{"compound": "LaIrP", "space_group": "I41md", "method": "r2SCAN+D3(BJ)-ATM", "density of states N(E) averaged over approximately E_F ± 0.2 eV [states/eV per atom]": 0.584}